{"compound": "Si4Ge3C", "space_group": "#111", "system": "neutral V_Ge (site 2 of 2), in-plane strain: -3% biaxial, plane: (001), cell size: 32 atoms, μ_i = μ_i(pure element)", "method": "DFT-r2SCAN", "energy of formation [eV]": 1.63}
{"compound": "CuSe2", "space_group": "Pa-3", "system": "neutral Se-on-Cu antisite, 24-atom cell, Se-rich", "method": "PET-MAD-S 1.6 (machine-learned potential)", "energy of formation [eV]": 1.34}
{"compound": "Mo4S3Se4Te", "space_group": "Pm", "system": "neutral Mo vacancy (next to 3 S, 1 Se and 2 Te), 24-atom cell, from the pure elements", "method": "PET-OMat-S+D3(BJ) (machine-learned potential)", "energy of formation [eV]": 4.39}
{"compound": "ordered W0.5Mo0.5STe", "space_group": "#156", "system": "neutral Li_i, 24-atom cell, chemical potentials of the pure elements", "method": "rev-vdW-DF2", "energy of formation [eV]": -1.17}
{"compound": "LuIn2GaO6", "space_group": "R3", "system": "neutral Ga vacancy, 40-atom cell, from the pure elements", "method": "PBE+D4", "remark": "doubtful: it includes the strain energy of another functional's geometry", "energy of formation [eV]": 9.64}
{"compound": "GeSi3", "space_group": "Pmn21", "system": "neutral Si vacancy (next to 1 Ge and 3 Si), 32-atom cell, Si-rich", "method": "optB88-vdW", "remark": "doubtful: it includes the strain energy of another functional's geometry", "energy of formation [eV]": 3.31}
{"compound": "Hf3SSe5", "space_group": "#156", "system": "neutral V_Se (site 3 of 5), 63-atom cell, chemical potentials of the pure elements", "method": "PET-OMat-S+D3(BJ) (machine-learned potential)", "energy of formation [eV]": 3.04}
{"compound": "Cd5HgS5Se", "space_group": "#157", "system": "neutral H_i, 36-atom cell, chemical potentials of the pure elements", "method": "PET-OMat-S (machine-learned potential)", "energy of formation [eV]": 0.61}
{"compound": "Ti3Co3Ge2Si", "space_group": "#143", "system": "neutral Co_Ti, 27-atom cell, chemical potentials of the pure elements", "method": "vdW-DF-cx", "remark": "doubtful: it includes the strain energy of another functional's geometry", "energy of formation [eV]": 1.60}
{"compound": "GeSi5C6", "space_group": "#156", "system": "neutral Ge_Si (site 4 of 5), 48-atom cell, chemical potentials of the pure elements", "method": "DFT-PBEsol", "energy of formation [eV]": 1.27}
{"compound": "ZrMoN2", "space_group": "#187", "system": "neutral C_i, 32-atom cell, chemical potentials of the pure elements", "method": "DFT (LDA)", "remark": "doubtful: it includes the strain energy of another functional's geometry", "energy of formation [eV]": 1.32}
{"compound": "ordered Sn0.5Si0.5S2", "space_group": "#115", "system": "neutral V_S (next to 2 Sn), 24-atom cell, chemical potentials of the pure elements", "method": "PET-OMat-S (machine-learned potential)", "remark": "doubtful: it includes the strain energy of another functional's geometry", "energy of formation [eV]": 0.49}